compound; space group; system; theory; remark; result; lab value
Sr2AsI; -; (11-20) slab, roughly 9 angstroms thick, using the ordered phase's crystallographic axes, outermost arsenic atoms replaced by nitrogen; BEEF-vdW; -; calculated smallest direct gap 0.738 eV; -
Co3AlCu3; Cm, No. 8; -; r²SCAN; -; "density of states within about 0.4 eV of the Fermi level 0.552 states/eV per atom; spin polarisation near the Fermi level -49.43 %; largest spin moment on one atom 1.996 μB"; -
WRu2Si; -; (110) slab, roughly 8 angstroms thick, using the ordered phase's crystallographic axes, outermost ruthenium atoms replaced by nickel; GGA-PBEsol; -; work function 4.5 eV; -
(10-11)-oriented BaV2F6 surface; P-31m, No. 162; t_film = 14.3 Å; GGA-PBEsol; not the ground state; largest spin moment on one atom 2.363 μB; -
(010)-oriented La3Al3Si surface; Imm2, No. 44; t_film = 8.8 Å; GGA-PBEsol; -; surface energy 1.2 J/m²; -
Ti3VCN3; R3m, No. 160; substitutional P on the N site (P_N) (site 2 of 3), substituted fraction x = 1/12; HSE06; doubtful: it includes the strain energy of another functional's geometry; substitution energy 2.9 eV; -
Mo3VSeTe7; P3m1, No. 156; substitutional Br on the Te site (Br_Te) (site 6 of 7), substituted fraction x = 1/21; rVV10; doubtful; substitution energy -0.9 eV; -
(100)-oriented TaRuRhGa surface; I-4m2, No. 119; t_film = 6.2 Å; AM05; doubtful: it includes the strain energy of another functional's geometry; surface energy 2.7 J/m²; -
(10-10)-oriented LuRe2 surface; P6_3/mmc, No. 194; t_film = 9.2 Å; HSE06; -; work function 3.3 eV; -
FeCoAl; P3m1, No. 156; neutral Fe-on-Co antisite (FeCo) (14-fold site), 36 atoms per supercell, pure elements as reference; r²SCAN; -; formation energy 0.5 eV; -
La2VAsO8; I-4m2; -; r²SCAN; -; "onset of strong absorption (10 per μm) 4.200 eV; reflectance at 589 nm 11.73 %; refractive index at 589 nm 2.042; extinction coefficient at 589 nm 0.000; refractive index at 193 nm 2.409; extinction coefficient at 193 nm 0.690"; -
Ga4As3Bi; C2, No. 5; substitutional Ge on the As site (GeAs) (site 1 of 2), substituted fraction x = 1/18; PET-OMAD-S+D3(BJ) (machine-learned potential); -; substitution energy 0.5 eV; -
(10-10)-oriented HfZr2 surface; P6/mmm, No. 191; t_film = 17.1 Å; HISS; -; work function 3.2 eV; -
RuAl5; I4/mcm; Si substituting for Al (2-fold site), 2.5% Si; HSE06; -; density of states within about 0.4 eV of the Fermi level 0.344 states/eV per atom; -
FeRh2Al8; -; (001) slab, thickness: approx. 11 Å, indexing: ordered cell; HSE06; not the ground state; calculated band gap 0.0 eV; -
Hf3Zr3ZnBi2; P31m; neutral Zn-on-Zr antisite, 27-atom cell; r²SCAN+SOC; -; density of states within about 0.4 eV of the Fermi level 0.600 states/eV per atom; -
NdRu2CP; Cmcm, No. 63; -; GGA-PBEsol; -; volume 15 Å³ per atom; -
(100)-oriented FeCo5Zn2 surface; I4/mmm, No. 139; t_film = 3.9 Å; HSE06; doubtful: the cells may be in different spin or electronic states, so their differences needn't come from the stated change; "density of states within about 0.2 eV of the Fermi level 0.297 states/eV per atom; spin polarisation near the Fermi level 15.95 %; largest spin moment on one atom 3.323 μB"; -
HfNbMnCo; F-43m, No. 216; -; TASK; -; "density of states within about 0.2 eV of the Fermi level 0.778 states/eV per atom; mean Fermi velocity 3.775 10⁵ m/s; spin polarisation near the Fermi level -14.57 %; largest spin moment on one atom 3.005 μB"; -
Ti6TaMoCu4; I4/mmm, No. 139; -; PET-OMat-S (machine-learned potential); doubtful: the cell and its end members may not have kept one structure; energy of mixing from Ti3MoCu2 and Ti3TaCu2 in the P4/mmm structure 24.75 meV/atom; -
MnRe3Au4Ga8; Fmm2; -; r²SCAN; -; "density of states within about 0.4 eV of the Fermi level 0.420 states/eV per atom; spin polarisation near the Fermi level -8.40 %; largest spin moment on one atom 3.720 μB"; -
Mg4NbRh5; P4/mmm, No. 123; -; r²SCAN; -; density of states within about 0.2 eV of the Fermi level 0.450 states/eV per atom; -
(010)-oriented SrAuSbSe3 surface; P2_1/m, No. 11; t_film = 8.0 Å; HISS; -; electron affinity 3.9 eV; -
beta1-Ni3Si; -; substitutional Cd on the Ni site (CdNi), substituted fraction x = 1/24; r²SCAN+rVV10; -; density of states within about 0.4 eV of the Fermi level 0.484 states/eV per atom; -
MgV4GaC2; P-6m2; (11-20) surface, 5.8 Å film; HSEsol; doubtful: it includes the strain energy of another functional's geometry; surface energy 2.8 J/m²; -
Rh2CuAl8; C2/m; (010) surface, 13.6 Å film; HISS; -; calculated band gap 0.0 eV; -
Ba3Au; Cmcm; (110) surface, 4.2 Å film; TM; -; work function 2.4 eV; -
CePtIn; P-62m, No. 189; -; TM; doubtful: it includes the strain energy of another functional's geometry; formation energy -0.9 eV per atom; -
HfZrTa4Al2C8; P1; -; LDA; -; calculated band gap 0.0 eV; -
Zr3Zn3N; Fd-3m, No. 227; substitutional Al on the Zn site (AlZn) (12-fold site), substituted fraction x = 1/12; MGGAC; -; density of states within about 0.4 eV of the Fermi level 0.588 states/eV per atom; -
CaMgNi3O8; Cm, No. 8; -; HSE06; -; volume 10 Å³ per atom; -
La2W3O12; C2/c, No. 15; -; TM; doubtful: it includes the strain energy of another functional's geometry; formation energy -2.6 eV per atom; formation enthalpy -4540 kJ/mol